Calculated properties

[HSE06] orthorhombic CaY₂Au₂CuIn₃ [Amm2, #38], (110) surface, 3.6 Å thick film: work function = 3.2 eV